Simulation summary

- CdZn4SeTe4 (Imm2): HSE atomic volume 28.9 A^3/atom
- Ta$_3$WTi$_2$C$_6$ (P-3m1), -0.5% uniaxial strain along [11-20]: HSE atomic volume 10.5 A^3/atom